Simulation summary

| compound | symmetry | system | functional | CBM depth below vacuum [eV] |
|---|---|---|---|---|
| monoclinic O₅Te₂(100) slab | P2₁, no. 4 | top layer O, then O, from the bulk band edges | r2SCAN | 6.5 |